r2SCAN+U shifted to the HSE06 gap gives majindeite (Mg₂Mo₃O₈) a refractive index perpendicular to the c axis at 589 nm of 2.92 and a refractive index along the c axis at 589 nm of 2.21.

r2SCAN+rVV10 shifted to the HSE06 gap predicts that C₁₁H₁₀ClCuN₃O₂ (No. 2) has a refractive index for 589 nm light polarised at an angle of 26° to the a-axis of 1.56, a n (λ = 589 nm, E at 50° to c) of 1.91 and a n (λ = 589 nm, E at 40° to c) of 2.06.